DFT results

HSE06 on r²SCAN+rVV10 geometries gives a free-standing (111) slab of polar orthorhombic (Pca21) Hf₀.₅Zr₀.₅O₂ with 2 cation layers (polar axis c, Hf and Zr in alternate planes, with 4 H2O taken up on each face and 1 × (H⁺ taken off on the positive face and H⁺ added on the negative face) per 45 Å² cell) (remark: not checked against measurements; some molecules are loosely bound and turn easily; sensitive to the arrangement of H) a vacuum level difference between the polar faces (positive minus negative) of 1.07 eV and an ionisation energy change ΔIE from the bare film (bulk band-edge reference, two-face average) of -1.57 eV. r²SCAN+rVV10 predicts that a C dangling bond (backed by three C, a C on a Si site of the top layer) near the interface of SiO2 on the polar faces of 4H-SiC (model 4) (0.9 Å into the 4H-SiC from interface 1, the Si face, (0001), of 4H-SiC against SiO2, total charge 0, reaction: C• + H2O → C-OH + H) (remark: one path at one site in one model; not checked against measurements) has an Ea,fwd of 2.23 eV, an ETS − EFS of 0.71 eV and a total-energy change from initial to final state of 1.52 eV. rev-vdW-DF2 gives the reaction Ru(CH3)Cp(CO)2(g) + 2 H2(g) → Ru(s) + 3 C2H4(g) + 2 CO(g) (remark: this method missed its lab check, putting depositions too far uphill) a ΔEel for the reaction of 2.02 eV, a Gibbs free energy of reaction at 200 °C and 1 bar partial pressure of each gas of 0.42 eV, a Gibbs free energy of reaction at 300 °C and 1 bar partial pressure of each gas of 0.06 eV and a Gibbs free energy of reaction at 400 °C and 1 bar partial pressure of each gas of -0.29 eV. HSE06 hybrid DFT gives a silver interstitial (Agᵢ) in beta-silicon nitride [P6₃/m] (in its lowest form at each charge) (remark: the supercell may bias an open shell's anisotropy; not checked against measurements) a strain derivative of the formation energy in charge state 0 under tensile biaxial strain in the (001) plane of -181 meV/% and a dE_f/dε (uniaxial stress ∥ [100], tensile ε > 0, q = 0) of -52 meV/%.